First-principles data

Q: What does r2SCAN+rVV10 give for Al2Te2S (space group P41)?
A: The density ρ is 3.84 g/cc, the decomposition energy (negative if stable) is 17 meV/atom and the crystal binding energy relative to isolated atoms is 3.87 eV/atom.

Q: What does r2SCAN+rVV10 give for CoGeNS2 (space group P63/mmc)?
A: The ΔE_f is -0.26 eV/atom.

Task: estimate the r2SCAN+rVV10 result for CaB2C2 (space group Cmce).
Answer: ΔE_f -0.39 eV/atom

Q: What does PET-MAD, harmonic, on a structure that the potential relaxed and DFT didn't give for Ba3Y2P4 (space group C2/c)?
A: The frequency of the softest zone-centre optic mode with a machine-learning interatomic potential (negative when imaginary) is 46 1/cm, the highest zone-centre mode wavenumber from an ML force field neglecting LO/TO splitting is 303 1/cm, the minimum phonon frequency over cell-doubling q-points with a machine-learned interatomic potential (negative values denote imaginary frequencies) is 30 1/cm, the wavenumber of the largest imaginary mode from a machine-learned force field (written as negative, 0 if absent) is 0 1/cm, the highest phonon frequency from a machine-learned interatomic potential is 314 1/cm and the mean phonon frequency ⟨ω⟩ (MLIP) is 151 1/cm.

Task: estimate the r2SCANh result for YNiO3 (space group P21/c).
Answer: volume 10.5 A^3/atom

Task: estimate the r2SCAN+rVV10 result for HfIrSiTe6 (space group P312).
Answer: density ρ 7.58 g/cc, decomposition energy (negative if stable) 181 meV/atom, crystal binding energy relative to isolated atoms 4.13 eV/atom and density of states at the Fermi level 0.52 per eV per atom

Q: What does r2SCAN+U give for Ti2GeO5 (space group P21/c)?
A: The volume is 12.9 A^3/atom.

Task: estimate the r2SCAN+rVV10 result for Zn2MgSb2As4 (space group C2/m).
Answer: ΔE_f -0.16 eV/atom

Task: estimate the r2SCAN result for NbCr2C2 (space group P-3m1).
Answer: incompressibility 172 GPa

Q: What does r2SCAN give for Ti3Mn4GaH (space group P4/mmm)?
A: The calculated electronic band gap is 0.00 eV.

Task: estimate the r2SCAN+rVV10 result for Ge2S4F (space group C2).
Answer: calculated electronic band gap 2.79 eV

Task: estimate the r2SCAN result for hexagonal FeInO3 (space group P63/mmc).
Answer: spin-spiral energy gain over the lowest collinear state 7.9 meV per magnetic atom, spin-spiral rotation angle per unit length 720 ° per nm, spin-spiral period length 2π/q 5 angstrom and deviation from collinearity of the nearest mutually rotated spins in the spin spiral 60 deg